Calculated properties

## β-Si3N4(0001) slab terminated by 6.0 NH2 and 6.0 NH per square nanometer of surface, Si atom (in Cl2H2NSi; bonded to N and 2 Cl, and to N of the surface) of the adsorbed product of the step N-SiCl3* + NH3 → N-SiCl2(NH2)* + HCl (earlier: SiCl4 binds at N-H and loses Cl as HCl), surface concentration Γ = 0.67 nm⁻²
r2SCAN+rVV10 results
remark: the product may have lower forms
interatomic distance between bonded Si and N atoms: 1.69 Å
shortest Si–Cl bond length: 2.07 Å
longest Si–Cl bond: 2.08 Å
Si–N(surf) bond length: 1.68 Å
height relative to the topmost heavy atom of the surface before adsorption: 1.6 Å

## bare Ru(0001), Si atom (in C5H16NSi2; bonded to N and 2 C, and to Ru of the surface) of reacted SiMe3(NHSiMe3) (split into C5H16NSi2 (on Ru) and CH3 (on Ru)), coverage 0.99 per nm²
r2SCAN+rVV10 results
remark: other products may be lower
interatomic distance between bonded Si and N atoms: 1.81 Å
shortest Si–C bond length: 1.89 Å
longest Si–C bond: 1.90 Å
Si–Ru(surf) bond length: 2.44 Å
height relative to the topmost heavy atom of the surface before adsorption: 2.3 Å

## Ir(111), with a quarter layer of O in fcc hollows (2×2), Si atom (in C6H14NSi; bonded to N, and to O and 2 Ir of the surface) of reacted SiH3(NiPr2) (split into C6H14NSi (on Ir and O), 2 × H (on Ir) and OH (with O from the slab, with no bond to the surface)), coverage 0.98 per nm²
r2SCAN+rVV10 results
remark: other products may be lower
interatomic distance between bonded Si and N atoms: 1.70 Å
Si–O(surf) bond length: 1.64 Å
shortest Si–Ir bond length to the surface: 2.36 Å
longest Si–Ir bond length to the surface: 2.41 Å
height relative to the topmost heavy atom of the surface before adsorption: 0.9 Å

## surface-fluorinated (-111)-oriented monoclinic HfO2 (fluorine areal density 18.3 nm⁻²), Si atom (bonded to N and 3 C) of intact adsorbed SiMe3(NMe2), surface concentration Γ = 0.76 nm⁻²
r2SCAN+rVV10 results
remark: the surface is metastable, as it has a lower form; a bond of the surface opens
interatomic distance between bonded Si and N atoms: 1.85 Å
interatomic distance between bonded Si and C atoms: 1.86 Å
height relative to the topmost heavy atom of the surface before adsorption: 3.1 Å

## bare Cu(111) slab, Si atom (bonded to 2 N and 2 C) of intact adsorbed SiMe2(NMe2)2, surface concentration Γ = 1.14 nm⁻²
r2SCAN+rVV10 results
interatomic distance between bonded Si and N atoms: 1.78 Å
shortest Si–C bond length: 1.86 Å
longest Si–C bond: 1.87 Å
height relative to the topmost heavy atom of the surface before adsorption: 3.3 Å

## amorphous SiO2 surface at a coverage of 4.1 OH per nm², Si atom (in a molecule with no bond to the surface; bonded to N and 3 C) of intact adsorbed SiMe3(NEt2), surface concentration Γ = 0.69 nm⁻²
r2SCAN+rVV10 results
remark: one small patch, and a learned potential made the glass; the surface is metastable, as it has a lower form; at best metastable, as a reacted form is lower
interatomic distance between bonded Si and N atoms: 1.79 Å
shortest Si–C bond length: 1.86 Å
longest Si–C bond: 1.87 Å
height relative to the topmost heavy atom of the surface before adsorption: 0.7 Å

## Si(100)-(2×1) with one NH2 and one H coadsorbed on each dimer in a non-alternating arrangement along the row, surface Si atom (bonded to N and 2 Si, and to O of the adsorbate; 1.5 Å below the adsorbate-free surface's top heavy atom) beside reacted H2O2 (split into H2O (with no bond to the surface) and O (on Si)), surface concentration Γ = 0.85 nm⁻²
r2SCAN+rVV10 results
remark: other products may be lower
interatomic distance between bonded Si and N atoms: 1.71 Å
shortest Si–Si bond length: 2.35 Å
maximum Si–Si bond length: 2.38 Å
Si(surface)-O(adsorbate) bond distance: 1.66 Å

## hydroxylated anatase TiO2(001), with 4.7 terminal OH per nm², Si atom (bonded to N and 3 C) of intact adsorbed SiMe3(NMe2), coverage 0.78 per nm²
r2SCAN+rVV10 results
remark: the real surface's full reconstruction is left out; at best metastable, as a reacted form is lower
interatomic distance between bonded Si and N atoms: 1.82 Å
shortest Si–C bond length: 1.86 Å
longest Si–C bond: 1.87 Å
height relative to the topmost heavy atom of the surface before adsorption: 2.0 Å

## bare Rh(111) slab, Si atom (bonded to N and 3 C) of intact adsorbed SiMe3(NMe2), surface concentration Γ = 1.01 nm⁻²
r2SCAN+rVV10 results
interatomic distance between bonded Si and N atoms: 1.83 Å
shortest Si–C bond length: 1.86 Å
longest Si–C bond: 1.88 Å
height relative to the topmost heavy atom of the surface before adsorption: 3.4 Å